At the DFT-r2SCAN level, P on Si's site with added H near the interface of nitrided SiO2 on the polar faces of 4H-SiC (0.7 Å into the 4H-SiC from interface 1, the Si face, (0001), of 4H-SiC against nitrided SiO2) (remark: one site in one model; one charge is only metastable; its depth differs with its charge; the same calculation in HSE06 missed its lab check) shows a transition level above valence band of 4H-SiC (+1/0) of -0.32 eV.
According to TASK, a near-interfacial C DB (three back bonds to Si) with added Cl in a stack of Al$_{2}$O$_{3}$ on (0001)-face 4H-SiC (1.0 Å into the 4H-SiC from interface 2, the C face, (000-1), of 4H-SiC against Al2O3) (remark: one site in one model; a metastable level in HSE06; a lower structure may be missing; includes a wider rearrangement of the stack; involves a charge that breaks a bond of the interface's own; the carrier is trapped on other atoms nearby; the same calculation in HSE06 missed its lab check) has a transition level above valence band of 4H-SiC (0/-2) of 0.37 eV and a transition level above valence band of 4H-SiC (-1/-2) of 0.10 eV.